Calculated properties

TaWS4 [P-3m1], +1.2% isotropic strain within the (0001) plane by PBE+D3(BJ) -> atomic volume 18.5 Å^3/atom